Simulation summary

Task: estimate the r²SCAN+rVV10 result for the reaction C2H5O* + H2O → EtOH + OH* at a full inhibitor layer of ethanol (bound by EtOH + OH* → C2H5O* + H2O; 4.1 per nm²) on amorphous TiO2 with 4.1 OH per nm² (1.46 nm² cell) (remark: one patch of a glass that a learned potential made).
Answer: bond distance of the new O-Ti bond in the final state 1.89 Å